Calculated properties

α-quartz GeO2 (space group P3121), Ni on Ge's site / DFT-HSE06 (remark: this charge state isn't settled) / d_min(Ni–O), q = +3 1.75 Å / Ni dopant offset from the lattice site at q = +3 2.28 Å / d_min(Ni–O), q = +2 1.82 Å / Ni dopant offset from the lattice site at q = +2 1.92 Å / d_min(Ni–O), q = -1 1.81 Å / Ni dopant offset from the lattice site at q = -1 0.03 Å
ordered Mg₀.₅Zn₀.₅O (space group Pmc2₁), interstitial Ni, ordered alloy / DFT-r2SCAN / d_min(Ni–O), q = +2 2.06 Å / d_min(Ni–O), q = +1 1.81 Å